Computed values

Tl3GaS4 (space group I422); MACE-MPA-0 (machine-learned potential) (remark: doubtful: the cell and its end members may not have kept one structure); energy of mixing from TlS and GaS in the I4/mcm structure 154.2 meV/atom